We ran DFT-r2SCAN on an O atom (bonded to 2 In and 1 Ga; 2.67 Å from the defect) at interstitial H (charge -1; as a hydroxyl; nearest metals Ga at 2.3 Å, Ga at 2.8 Å, In at 3.3 Å, In at 3.3 Å and In at 3.6 Å) in amorphous InGaZnO4 cooled from the melt at 270 K/ps (remark: not checked against measurements; a learned potential made the glass; metals trap two of the electrons, and in HSE06 such forms are almost never as stable as charge +1; without the cell's charged background, about 0.2 eV higher per unit of positive charge; with the core hole its sign may differ) and found that its O 1s binding energy shift without final-state effects, relative to the O average in the defect-free film is -0.39 eV and its initial-state ΔBE(O 1s) vs. the same atom without the defect is -0.08 eV.